DFT results

A (110) film of Al2SbBi (about 9 Å thick, with P for the outermost Bi) was studied in r2SCAN, where its ionisation energy equals 5.1 eV. RuPt5Pd4 in P4/mmm was studied in PET-OMAD-S (machine-learned potential), where its ΔEf equals 0.0 eV atom⁻¹. Within PBEsol, VRuCoGa in P4mm is found to have a lattice constant a of 2.958 Å, a length of lattice vector c of 5.676 Å, a volumetric mass density of 9.382 g/cm^3, a mean nearest-neighbour distance of 2.497 Å and a smallest interatomic separation of 2.484 Å. Within HSE06, Pd-site Au (6-fold site) in LuPdAl in P31m (1 in 9) is found to have a DOS within ~0.4 eV of EF of 0.480 states/eV per atom.